DFT results

r2SCAN+rVV10 predicts that LaBiS3 in P2_1/m, #11 (evaluated at temperature T = 300 K) has a cubic force at classical thermal amplitudes (% of harmonic) of 19, a four-phonon percentage of the total scattering rate of heat-carrying phonons of 8 and a percentage contribution of tunneling to thermal conductivity of 12. r2SCAN+rVV10 gives CaBi2F12 in P-1 a lattice vibrational free energy at 50 K of 48 meV per atom, a lattice vibrational free energy at 100 K of 44 meV per atom, a lattice vibrational free energy at 200 K of 28 meV per atom, a lattice vibrational free energy at 298 K of 2 meV per atom, a lattice vibrational free energy at 600 K of -115 meV per atom and a lattice vibrational free energy at 1000 K of -328 meV per atom. r2SCAN+rVV10 predicts that BaIn2Te4 in I422 (remark: without LO-TO splitting) has a maximum zone-center phonon frequency (no LO-TO splitting) of 194 cm⁻¹. DFT (r2SCAN) gives layered perovskite Sr2Nb2O7 in Cmc2_1, #36 a C44 of 37.9 GPa, a C55 of 99.2 GPa and a C66 of 63.2 GPa.